DFT results

## hexagonal molybdenum cobalt silicide MoCoSi (space group P-62m, No. 189)
r2SCAN meta-GGA results
density: 8.149 g/cm^3
nearest-neighbor distance averaged over all atoms: 2.365 angstrom
cell parameter a: 6.000 angstrom
unit-cell edge length c: 3.587 angstrom
avg. NN distance at the Mo site (15 neighbors): 2.789 angstrom

## trigonal zirconium sulfide Zr2S (space group P-3m1, No. 164)
r2SCAN meta-GGA results
V/N: 20.3 A^3/atom

## tetragonal cesium tetrafluoroaluminate (CsAlF4) (space group P4/mmm, No. 123)
HSE06 hybrid DFT results
remark: without LO-TO splitting
highest optical phonon frequency at Γ: 685 cm^-1

## tetragonal LuTeCl (space group P4/nmm, No. 129)
r2SCAN meta-GGA results
bulk modulus B0: 70 GPa

## hexagonal bismuth selenochloride (BiSeCl) (space group P63mc, No. 186)
SCAN+rVV10 results
V/N: 29.5 A^3/atom

## HfTa3Ga4Sb4 (space group I4mm)
DFT (PBEsol) results
V/N: 19.1 A^3/atom

## ScZnGaSi (space group Pmmm)
HSE06 hybrid DFT results
remark: doubtful: it includes the strain energy of another functional's geometry
formation enthalpy: -0.41 eV/atom

## tetragonal tungsten(VI) oxide (WO3) (space group P-421m, No. 113)
r2SCAN meta-GGA results
formation enthalpy: -2.31 eV/atom
observed: WO3 (P21/c): formation enthalpy -200.84 kcal/mol (298 K, yellow form)

## Ba3Au2Zn2As4 (space group P-3m1)
BEEF-vdW results
remark: doubtful: differences from other cells or methods may come from unequal k-meshes, smearings or other settings; without LO-TO splitting
highest optical phonon frequency at Γ: 187 cm^-1

## rhombohedral Sc2SiTe (space group R3m, No. 160)
r2SCAN meta-GGA results
remark: doubtful
room-temperature resistivity: 35.4 uOhm cm

## hexagonal aluminum nickel phosphide AlNiP (space group P63/mmc, No. 194), on the lattice of MgNiP
DFT (PBEsol) results
mean density of states in a window of roughly ±0.2 eV centred on EF: 0.516 states/eV per atom
largest atomic spin magnetic moment: 0.000 Bohr magnetons

## tetragonal aluminum silicide Al2Si (space group P4/nmm, No. 129), on the lattice of Mg2Si
r2SCAN meta-GGA results
nearest-neighbor distance averaged over all atoms: 2.769 angstrom
average Al-site bond length (first coordination sphere): 2.914 angstrom